Calculated properties

We ran PBE on Sr2TiSnO6 (strontium titanium tin oxide) (Fm-3m) and found that its average volume per atom is 13.0 Å^3/atom.

We ran PBE on a neutral C-on-N antisite (site 3 of 4) in Hf4TiCN4 (Cm) (30 atoms/cell) and found that its average outward displacement of the defect's nearest neighbors is -0.018 Å and its maximum displacement of a host atom from its unrelaxed position is 0.023 Å.

When substitutional B in α-tin (1 out of 32) is calculated with optB88-vdW, the density of states N(E) averaged over approximately EF ± 0.4 eV is 0.139 states/eV per atom.

When W3S5Se (Cm) is calculated with r2SCAN+D3(BJ), the reciprocal of the direction-averaged inverse hole effective mass is 0.673 m_e.

We ran r2SCAN on a (10-10)-oriented surface of Zr2TaC3 (zirconium tantalum carbide) (P-3m1) (11.2 Å slab) and found that its E_surf is 3.48 J m⁻².

We ran GFN1-xTB (tight binding) on B substituting for C in rock-salt GeC (Fm-3m) (1 in 16) and found that its density of states N(E) averaged over approximately EF ± 0.4 eV is 0.391 states/eV per atom.

When a neutral vacant S site in Hf2SSe2Te (P3m1) (relative to the pure elements, supercell of 24 atoms) is calculated with r2SCAN+D3(BJ), the defect formation enthalpy ΔHf is 4.98 eV.

We ran MACE-MPA-0 (machine-learned potential) on As substituting for S (site 4 of 4) in Mo3ReS8 (Pmm2) (1 in 16) (remark: doubtful: it includes the strain energy of another functional's geometry) and found that its energy of substitution is 1.83 eV.

We ran r2SCAN+D3(BJ) on a freestanding sheet of Sb2Te3 (antimony telluride) (R-3m) (layer count 1) and found that its E_vac − E_CBM is 4.09 eV.

We ran LDA on an intermetallic Ni3Sn4(0 0 1) slab (C2/m) (14.9 Å slab) and found that its E_surf is 1.16 J m⁻².

When a (0 1 0)-oriented surface of Y2Sc3N5 (yttrium scandium nitride) (Immm) (4.7 Å slab) is calculated with PBEsol, the theoretical Eg is 0.45 eV.

When Ge substituting for Al in InGa2AlO6 (R3) (1 in 4) is calculated with LAK (remark: doubtful: it includes the strain energy of another functional's geometry), the energy of substitution is 5.68 eV.

We ran HSE06 on a freestanding sheet of CrSiTe3 (chromium silicon telluride) (R-3) (thickness of 2 layers) and found that its E_vac − E_CBM is 4.42 eV.

When Sc2F3Br3 (R3) is calculated with LDA (remark: doubtful: it includes the strain energy of another functional's geometry), the ΔHf is -3.06 eV atom⁻¹.

We ran PBE on Sn2GeSi3N8 (Pm) and found that its average distance between Si and its 4 nearest neighbours is 1.776 Å.

When a freestanding sheet of MnFeSSe (Pmm2) (layer count 1) is calculated with rVV10 (remark: doubtful), the ΔHf is -0.31 eV atom⁻¹.